Compound  Symmetry  Functional  Remark  Energy of mixing from Sn3GeSi2N8 and Sn3GeHf2N8 in the Pm structure [meV/atom]
Sn₃GeHfSiN₈  Pm  PW91  doubtful: it includes the strain energy of another functional's geometry  -8.594